DFT results

LAK + Landauer transport run on (311) twin–matrix interface in NiSi (structure type MnP) (remark: the same calculation in r2SCAN missed its lab check on pure metals' clean boundaries) finished: area-specific resistance = 1.97 fΩ m², mean electron reflectivity = 55.2 %, Landauer–Büttiker conductance per unit area = 0.2799 ×10¹⁵ S/m²